DFT results

Q: What does PET-MAD-S 1.6 (machine-learned potential) give for Ga2Al2Sb3As [#42]?
A: The bulk modulus K is 54 GPa.

Q: What does LDA give for the magnesium iron fluoride MgFeF4 [#65]?
A: The magnetization M is 0.7 Bohr magnetons per atom.

Task: estimate the vdW-DF2 result for the (010) facet of molybdenum diphosphide (MoP2) [#36] (11.1 Å film) (remark: doubtful: it includes the strain energy of another functional's geometry).
Answer: surface energy 1.0 J/m^2

Q: What does PBE+D3(BJ) give for the neutral point defect O_i in tantalum niobium tungsten selenide TaNbW2Se8 [#25] (24-atom cell, from the pure elements)?
A: The ΔE_f is -1.1 eV.

Task: estimate the r²SCAN result for AuCu3-type MgPd3.
Answer: lattice parameter a 3.932 angstrom

Task: estimate the GGA-PBE result for the neutral point defect V_In in scandium indium nitride Sc3InN4 [#65] (32-atom cell).
Answer: calculated largest energy gap near the Fermi level 0.821 eV and calculated energy separation between the highest filled and lowest empty states 0.000 eV

Q: What does GGA-PBEsol give for W substituting for Na in NaSn5 [P-421m] (1 in 4)?
A: The near-Fermi-level density of states (DOS, window half-width ≈ 0.4 eV) is 0.409 states/eV per atom.

Task: estimate the PBE+D3(BJ) result for the cesium potassium bromide CsKBr2 [#164].
Answer: calculated E_g (direct) 4.406 eV

Task: estimate the GGA-PBE result for the neutral point defect Cu_Sc in 2H-ScCuO2 (32-atom cell).
Answer: mean radial shift ⟨Δr⟩ of the defect's first neighbours (negative if inward) 0.000 angstrom and maximum host-atom displacement 0.035 angstrom

Task: estimate the revPBE+D3(BJ) result for a sheet of Sb2Se2Te [R-3m] (3 layers).
Answer: CBM depth below vacuum 4.5 eV

Q: What does GGA-PBE give for a CSi2(100) slab [#44] (6.4 Å film)?
A: The ⟨d_NN⟩ is 1.922 angstrom, the height difference between the highest and lowest nuclei in the film is 5.904 angstrom and the closest atom–atom distance is 1.810 angstrom.

Q: What does HSE06@PBE give for a sheet of BiSb3Se2S4?
A: The CBM depth below vacuum is 4.9 eV.

Task: estimate the GGA-PBEsol result for the (11-20) surface of LiBiO3 [R-3c] (5.4 Å film).
Answer: VBM depth below vacuum 7.0 eV

Q: What does GGA-PBE give for an In2BAs3(11-20) slab [#156] (4.1 Å film)?
A: The ⟨d_NN⟩ is 2.321 angstrom, the height difference between the highest and lowest nuclei in the film is 2.993 angstrom and the closest atom–atom distance is 2.018 angstrom.

Q: What does GGA-PBE give for the neutral point defect Au_Sn (site 1 of 2) in Au-Ag-Sn compound Au3Ag3Sn2 [#38] (32-atom cell)?
A: The near-Fermi-level density of states (DOS, window half-width ≈ 0.4 eV) is 0.288 states/eV per atom.

Q: What does PET-OMat-S (machine-learned potential) give for NiAs-type nickel bismuthide [#194]?
A: The volume per atom is 20 Å^3/atom.